Calculated properties

[GGA-PBEsol] rock-salt ScS in Fm-3m, -0.75% uniaxial strain along [001] (remark: without LO-TO splitting): highest Γ-point phonon frequency = 342 cm-1
[PET-MAD-S 1.6 (machine-learned potential)] Rb2PbCd2Te4 in C2/m: volume = 37.3 Å3/atom
[r²SCAN] ordered CdS₀.₇₅Te₀.₂₅ in Cm, monoclinic, -1% uniaxial strain along [100] (remark: without LO-TO splitting): highest Γ-point phonon frequency = 279 cm-1
[GGA-PBEsol] ZnAl₃ in I4/mmm, tetragonal: volume = 15.8 Å3/atom
[vdW-DF2] LuFeNO in P4/mmm: electronic density of states near the Fermi level (within about 0.2 eV) = 0.737 states/eV per atom, ⟨vF⟩ = 2.123 10⁵ m/s, spin polarisation of the electronic states near the Fermi level = -78.09 %, largest atomic spin magnetic moment = 3.470 μB
[HISS] ordered ZnGa₀.₅Al₀.₅ in C2/m, monoclinic, at 16 GPa: lowest zone-center optical phonon frequency (negative if imaginary) = 104.1 cm-1
[PET-OMAD-S (machine-learned potential)] Sr₃Ca₃SnS₈ in R-3m, rhombohedral, -1.5% uniaxial strain along [11-20]: volume = 25.3 Å3/atom
[PET-MAD-S 1.6 (machine-learned potential)] ordered Sn₀.₅Ge₂.₅Pb₂ in R3m, rhombohedral: Hill shear modulus = 18.88 GPa, isotropic Young's modulus in the Voigt–Reuss–Hill (VRH) scheme = 49.86 GPa, elastic constant C11 = 74.85 GPa, elastic constant C12 = 33.60 GPa, elastic constant C13 = 30.19 GPa, elastic constant C33 = 78.44 GPa